First-principles data

transition-state theory on r²SCAN+rVV10 predicts that the reaction O-H* + Ru(EtCp)2 → O-Ru(EtCp)* + EtCpH (Ru(EtCp)2 = bis(ethylcyclopentadienyl)ruthenium) at a full inhibitor layer of hexamethyldisilazane (bound by SiMe3(NHSiMe3) + H* → SiC3H9* + SiC3H11N; 2.8 per nm²) on non-crystalline SiO$_{2}$ with 4.1 surface OH groups per square nanometer (at a gas pressure of 10 Pa, in a 1.45 nm² simulation cell) (remark: not checked against measurements; from a constrained structure, not a true saddle; one patch of a glass that a learned potential made; the final products' energy is unknown; the slab has a lower form; with estimated vibrations) has a common logarithm of the net per-site reaction rate in s⁻¹ at 150 °C, competition from other reactions ignored of -62.9, a common logarithm of the net per-site reaction rate in s⁻¹ at 250 °C, competition from other reactions ignored of -51.5 and a common logarithm of the net per-site reaction rate in s⁻¹ at 350 °C, competition from other reactions ignored of -43.8.

transition-state theory on optB88-vdW//r²SCAN+rVV10 predicts that the reaction O-H* + HfCp(NMe2)3 → O-Hf(C5H5)(NMe2)2* + HNMe2 (HfCp(NMe2)3 = (cyclopentadienyl)tris(dimethylamido)hafnium) at a full inhibitor layer of butyl(dimethylamino)dimethylsilane (bound by SiMe2(nBu)(NMe2) + H* → SiC6H15* + C2H7N; 2.5 per nm²), less one molecule per cell, on amorphous HfO2 with 6.7 OH per nm² (1.19 nm² cell, gas at 10 Pa) (remark: not checked against measurements; one patch of a glass that a learned potential made; with estimated vibrations) has a common logarithm of the net per-site reaction rate in s⁻¹ at 150 °C, competition from other reactions ignored of -4.5, a common logarithm of the net per-site reaction rate in s⁻¹ at 250 °C, competition from other reactions ignored of -4.8 and a common logarithm of the net per-site reaction rate in s⁻¹ at 350 °C, competition from other reactions ignored of -4.9.

transition-state theory on rev-vdW-DF2//r²SCAN+rVV10 predicts that the reaction O-H* + Hf(NO3)4 → O-Hf(NO3)3* + HNO3 on β-Si$_{3}$N$_{4}$(0001) surface terminated with 6.0 OH nm⁻² and 6.0 NH nm⁻² (at a gas pressure of 10 Pa, in a 1.50 nm² simulation cell) (remark: this method missed its lab check on sticking probabilities; includes a surface proton's move; the slab has a lower form) has a common logarithm of the net per-site reaction rate in s⁻¹ at 150 °C, competition from other reactions ignored of 0.6, a common logarithm of the net per-site reaction rate in s⁻¹ at 250 °C, competition from other reactions ignored of 1.0, a common logarithm of the net per-site reaction rate in s⁻¹ at 350 °C, competition from other reactions ignored of 0.3 and a common logarithm of the net per-site reaction rate in s⁻¹ at 450 °C, competition from other reactions ignored of -0.2.

transition-state theory on optB88-vdW//r²SCAN+rVV10 gives the reaction O-H* + Hf(MeCp)2Me2 → O-Hf(MeCp)Me2* + MeCpH (Hf(MeCp)2Me2 = dimethylbis(methylcyclopentadienyl)hafnium) on amorphous Al2O3 with 7.2 OH per nm² (2.22 nm² cell, gas at 10 Pa) (remark: r2SCAN+rVV10 missed its lab check on sticking probabilities; includes a surface proton's move; one patch of a glass that a learned potential made; the slab has a lower form; with estimated vibrations) a common logarithm of the net per-site reaction rate in s⁻¹ at 150 °C, competition from other reactions ignored of 1.5, a common logarithm of the net per-site reaction rate in s⁻¹ at 250 °C, competition from other reactions ignored of 0.7, a common logarithm of the net per-site reaction rate in s⁻¹ at 350 °C, competition from other reactions ignored of 0.1 and a common logarithm of the net per-site reaction rate in s⁻¹ at 450 °C, competition from other reactions ignored of -0.3.

transition-state theory on optB88-vdW//r²SCAN+rVV10 predicts that the reaction Hf(MeCp)2Me(OMe) → C14H19HfO* + H* (by C-H scission; Hf(MeCp)2Me(OMe) = methoxo(methyl)bis(methylcyclopentadienyl)hafnium) at a full inhibitor layer of 3-hexyne (bound by hexyne → C6H9* + ½ H2; 3.2 per nm²), less one molecule per cell, on bare (0001) face of ruthenium (at a gas pressure of 10 Pa, in a 1.57 nm² simulation cell) (remark: not checked against measurements; assumes that the H is carried off; with estimated vibrations) has a common logarithm of the net per-site reaction rate in s⁻¹ at 150 °C, competition from other reactions ignored of -5.8, a common logarithm of the net per-site reaction rate in s⁻¹ at 250 °C, competition from other reactions ignored of -5.6 and a common logarithm of the net per-site reaction rate in s⁻¹ at 350 °C, competition from other reactions ignored of -5.4.

transition-state theory on r²SCAN+rVV10 predicts that the reaction MoOCl4 → MoOCl3* + Cl* at a full inhibitor layer of butanal (bound by butanal → C4H7O* + ½ H2; 4.0 per nm²) on bare (110) face of tungsten (at a gas pressure of 10 Pa, in a 1.48 nm² simulation cell) (remark: not checked against measurements; a product has no bond to the surface, and might desorb; from a constrained structure, not a true saddle; the adsorbed precursor is ionized, so this holds only at about one per cell; the inhibitors move aside, over an unknown barrier; the product can fall back, so it assumes a further step that takes 1 s; the top may be a constrained point on the way into the layer; with estimated vibrations) has a common logarithm of the net per-site reaction rate in s⁻¹ at 250 °C, competition from other reactions ignored of 2.9, a common logarithm of the net per-site reaction rate in s⁻¹ at 400 °C, competition from other reactions ignored of -0.8 and a common logarithm of the net per-site reaction rate in s⁻¹ at 550 °C, competition from other reactions ignored of -3.2.